First-principles data

Compound, Symmetry, Case, Method, Remark, Result
Y3Lu3Ru4In2 intermetallic, No. 139, -, PBEsol, -, formation energy -0.4 eV/atom
SrSi2 (strontium disilicide), No. 212, -, PBEsol, without LO-TO splitting, highest optical phonon frequency at Γ 420 1/cm
NiAs-type barium oxide, -, -, PET-OMat-S (machine-learned potential), -, volume per atom 21 A^3/atom
ZrTiC (zirconium titanium carbide), No. 12, -, r2SCAN, -, electron-phonon mass enhancement parameter λ 0.398; 300 K electron mean free path 4.449 nm
Cu2HfP2, P-3m1, -, PBEsol, -, volume per atom 15 A^3/atom
AlGa2PSb2, No. 119, -, PBEsol, -, lowest zone-center optical phonon frequency (negative if imaginary) 54.14 1/cm
WZr3Se4Te4, No. 156, in the WMo3Se4Te4 lattice, r²SCAN+rVV10, -, N(E) within ~0.4 eV of E_F 0.619 states/eV per atom
Hf3PtZn2 intermetallic, No. 164, -, PBEsol, -, volume per atom 18 A^3/atom
Li3Nb2VCo3Al3, No. 44, -, revPBE0, -, G_VRH 99.03 GPa; VRH Young's modulus 245.3 GPa; maximum phonon frequency at Γ (simulation cell) 549.6 1/cm; excess enthalpy over a mechanical mixture of F-43m LiNbCoAl and F-43m LiVCoAl 8.715 meV atom⁻¹; Poisson's ratio (Hill) 0.238; longitudinal wave speed c_L in a polycrystal 7.110 km s⁻¹
Ti2TaSn intermetallic, No. 40, -, PBEsol, -, volume per atom 18 A^3/atom
Cs2SeI4, I4/mmm, +1.5% biaxial strain in the (001) plane, TM, -, volume per atom 51 A^3/atom
HfMoS4, C2/c, -, r²SCAN+rVV10, -, N(E) within ~0.4 eV of E_F 0.431 states/eV per atom